PBEsol gives HfRuSi (space group F-43m) a near-Fermi-level density of states (DOS, window half-width ≈ 0.2 eV) of 1.266 states/eV per atom, an average band velocity magnitude at E_F of 3.055 10⁵ m/s, a G_VRH of 36.44 GPa, a Young's modulus E in the Hill approximation of 101.9 GPa, an elastic stiffness coefficient c11 of 222.8 GPa and an elastic stiffness coefficient c12 of 139.4 GPa.

PBE gives GdNi (space group Cmcm) (-1.2% axial strain in the [001] direction) a near-Fermi-level density of states (DOS, window half-width ≈ 0.2 eV) of 0.795 states/eV per atom, an average band velocity magnitude at E_F of 3.683 10⁵ m/s, a degree of spin polarisation around E_F of -0.02 %, a maximum spin magnetic moment on a single atom of 6.853 μB, a strain energy per atom of 0.339 meV atom⁻¹ and a uniaxial stress (tension positive) of -0.472 GPa.